{"formula": "Ni9Mn4Ge3", "sg": "Pm-3m, No. 221", "xc": "r²SCAN+rVV10", "E_f [eV/atom]": -0.24}
{"formula": "Na3Si5B37O15", "sg": "Cm, No. 8", "xc": "r²SCAN+rVV10", "net magnetization [μB per atom]": 0.00}
{"formula": "FeBr3", "sg": "P1, No. 1", "xc": "PBE", "crystallographic density D_x [g/cm³]": 3.11, "energy above the convex hull of competing phases [meV atom⁻¹]": 28, "crystal binding energy relative to isolated atoms [eV/atom]": 2.72, "measured": "FeBr3 (R-3): cohesive energy = 2.64 eV per atom (heats of formation); FeBr3 (hexagonal, R-3): density = 4.5 g/cm³"}
{"formula": "AlOBr", "sg": "Pmmn, No. 59", "xc": "HSE06", "theoretical E_g^dir [eV]": 5.79}
{"formula": "NiLaGeH", "sg": "Cc, No. 9", "xc": "PBE", "volume [Å^3/atom]": 16.5}
{"formula": "AlMn2NaTe4", "sg": "I-42m, No. 121", "xc": "r²SCAN+rVV10", "crystallographic density D_x [g/cm³]": 4.33, "crystal binding energy relative to isolated atoms [eV/atom]": 3.38}
{"formula": "LiMn2Ge", "sg": "P4/nmm", "xc": "r2SCAN", "theoretical energy band gap [eV]": 0.00}
{"formula": "InAu2La2", "sg": "P4/mbm, No. 127", "case": "element: H", "xc": "r2SCAN", "average binding energy E_b of the hydrogen filling the structure [eV]": 0.17}
{"formula": "quadruple perovskite Mn4Cu3CaO12", "xc": "r2SCAN", "crystallographic density D_x [g/cm³]": 5.76, "energy above the convex hull of competing phases [meV atom⁻¹]": -6, "crystal binding energy relative to isolated atoms [eV/atom]": 4.85}
{"formula": "BeLaBO4", "sg": "P63, No. 173", "xc": "r2SCAN", "crystallographic density D_x [g/cm³]": 5.11, "energy above the convex hull of competing phases [meV atom⁻¹]": 72, "crystal binding energy relative to isolated atoms [eV/atom]": 6.78}
{"formula": "PtThGe", "sg": "P63mc, No. 186", "xc": "PBE", "E_f [eV/atom]": -1.10}
{"formula": "CsZn4As3", "sg": "P4/mmm", "xc": "r2SCAN", "crystallographic density D_x [g/cm³]": 5.52, "energy above the convex hull of competing phases [meV atom⁻¹]": -49, "crystal binding energy relative to isolated atoms [eV/atom]": 2.30}
{"formula": "Na2WO4", "sg": "C2/c", "xc": "PBE", "theoretical E_g^dir [eV]": 3.52}
{"formula": "Na4GeO4", "sg": "P-1, No. 2", "xc": "r2SCAN", "ε_∞ (r2SCAN)": 2.56}
{"formula": "MnCuCl4", "sg": "P21/c, No. 14", "xc": "r²SCAN+rVV10", "largest altermagnetic splitting between spin-up and spin-down bands [eV]": 0.29, "average altermagnetic (AM) splitting of opposite-spin bands [eV]": 0.064, "energy of the lowest non-altermagnetic order relative to the lowest altermagnetic order [meV per magnetic atom]": 3.8}
{"formula": "CsLi3TiS4", "sg": "P-43m", "xc": "r²SCANh", "theoretical E_g^dir [eV]": 4.14, "crystallographic density D_x [g/cm³]": 2.16, "energy above the convex hull of competing phases [meV atom⁻¹]": 53}